Calculated properties

Crystal	Space group	Case	Theory	Remark	Result
IKO$_{6}$Pt	P312, No. 149	-0.75% biaxial strain in the (11-20) plane	r2SCAN0	-	calculated E$_{g}$^dir 4.946 eV
SrMg2N2	P-3m1	+2% biaxial strain in the (0001) plane	PBEsol	-	calculated E$_{g}$^dir 1.684 eV
NiBi2	C2/m	at 0.5 GPa	HSEsol	-	DOS near E$_{F}$ (about ±0.2 eV) 0.357 states/eV per atom
Al$_{2}$CuNi$_{4}$Zn	Cmmm, No. 65	-	HSE06	-	DOS near E$_{F}$ (about ±0.2 eV) 0.254 states/eV per atom; isotropic shear modulus μ (Hill approximation) 83.72 GPa; VRH-averaged elastic modulus E 215.5 GPa; Hill-averaged Poisson ratio 0.287; longitudinal sound velocity v$_{l}$ (polycrystalline) 6.111 km s⁻¹; v$_{t}$ (polycrystal) 3.340 km s⁻¹
Al5P2As2Sb	R3m	-	r2SCAN	without LO-TO splitting	highest phonon wavenumber at q = 0 (without LO–TO splitting) 454 1/cm
B$_{4}$Co$_{4}$NbTa	Cmmm, No. 65	-	r2SCAN-L	-	E$_{f}$ -0.50 eV/atom
AlHfIr$_{2}$Y	I-4m2, No. 119	on the lattice of YTiIr2Al	r2SCAN	without LO-TO splitting	highest phonon wavenumber at q = 0 (without LO–TO splitting) 363 1/cm
GdCuO2	P63/mmc	-2% biaxial strain in the (0001) plane	LDA+U	-	net magnetic moment μ 1.75 Bohr magnetons per atom